First-principles data

compound & space group & case & theory & result & experiment \\
\hline
LiReO4 & Fd-3m & - & r²SCAN & softest optical mode frequency at q = 0 (negative if unstable) 77.93 cm-1 & - \\
cubic FeHfO$_6$Sr$_2$ & Fm$\bar{3}$m, cubic & - & DFT-LDA & lattice parameter along the a axis 7.733 Å; ρ 7.261 g/cm³; nearest-neighbor distance averaged over all atoms 2.040 Å & - \\
YIn3O6 & R3 & - & DFT-LDA & ρ 6.851 g/cm³; nearest-neighbor distance averaged over all atoms 2.125 Å; lattice parameter along the a axis 5.525 Å; cell length c 14.56 Å; average distance from the Y site to its 6 nearest neighbors 2.255 Å & - \\
LiAuRe2O8 & I-4 & - & HSE & calculated E$_{gap}$ 2.42 eV & - \\
cubic Al$_4$As$_3$Sb & P$\bar{4}$3m, cubic & - & BLYP & electron effective mass m* 0.09 m₀ & - \\
trigonal CoIrMo$_2$ & P3m1, trigonal & +1% biaxial strain in the (0001) plane & DFT-LDA & electronic DOS in a window of about ±0.2 eV centered on the Fermi energy 1.015 states/eV per atom; average v$_F$ 3.370 10⁵ m/s; spin polarisation of the electronic states near the Fermi level -18.40 %; maximum local spin moment 0.686 μ_B & - \\
trigonal GeSc$_4$Te$_7$ & P$\bar{3}$m1, trigonal & - & rev-vdW-DF2 & formation energy from the elements -1.01 eV/atom & - \\
trigonal AlInN$_2$ & P3m1, trigonal & - & PW91 & calculated E$_{gap}$ 0.34 eV & Al0.5In0.5N (alloy, wurtzite, P63mc): optical gap 2.56 eV (film, sputtered on sapphire, degenerate n-type 10^20-10^21 cm-3, Burstein-Moss shifted) \\
trigonal AlAsGa$_2$P$_2$ & P3m1, trigonal & - & GFN1-xTB (tight binding) & arithmetic mean of the Voigt and Reuss shear moduli 32.71 GPa; Young's modulus (Voigt–Reuss–Hill average) 83.85 GPa; elastic stiffness constant C$_{11}$ 115.8 GPa; elastic stiffness constant C$_{12}$ 47.59 GPa; elastic stiffness constant C$_{13}$ 34.27 GPa; elastic stiffness constant C$_{33}$ 113.3 GPa & - \\
TiSF2 & P4/mmm & on the lattice of HfSF2 & PET-OMAD-S (machine-learned potential) & arithmetic mean of the Voigt and Reuss shear moduli 39.36 GPa; Young's modulus (Voigt–Reuss–Hill average) 91.49 GPa; elastic stiffness constant C$_{11}$ 114.4 GPa; elastic stiffness constant C$_{12}$ 1.54 GPa; elastic stiffness constant C$_{13}$ 5.35 GPa; elastic stiffness constant C$_{33}$ 158.5 GPa & - \\
monoclinic AlAs$_3$Ga$_2$ & Cm, monoclinic & - & PET-OMat-S (machine-learned potential) & volume 23.7 Å³ per atom & - \\
tetragonal Pb$_5$STe$_4$ & I4/mmm, tetragonal & +0.75% biaxial strain in the (001) plane & GGA-PBE & volume 34.4 Å³ per atom & - \\